Simulation summary

Co5Ir4 (space group Cmcm)
functional: r2SCAN
formation enthalpy: 0.03 eV atom⁻¹

(-111) LiGdHg14Be4Se20 surface (space group P1)
functional: r2SCAN+rVV10
surface formation energy: 0.45 J/m²

Hf5PbSnB8 (space group P3m1)
functional: r2SCAN
mass density: 11.37 g/cm³
energy relative to the most stable decomposition products: 60 meV per atom
cohesive energy: 6.68 eV atom⁻¹
electronic density of states at the Fermi level N(EF): 0.18 per eV per atom

NaRh5P3 (space group Pnma)
functional: r2SCAN
K0: 187 GPa

NaPO3 (space group I41/a), ion: Na, by: vacancy, directions: 1
functional: r2SCAN (on a learned potential's structures, which DFT didn't relax again where its forces were small, with any size correction from that potential's own relaxations)
Na vacancy migration barrier along the lowest-energy path: 0.45 eV

La2BiO2 (space group Cmce)
functional: r2SCAN
formation enthalpy: -2.95 eV atom⁻¹

Hg2CdZnS4 (space group P2)
functional: r2SCAN
net magnetic moment μ: 0.00 μB per atom

NaInAl2Se4 (space group I422)
functional: r2SCAN+rVV10
formation enthalpy: -0.98 eV atom⁻¹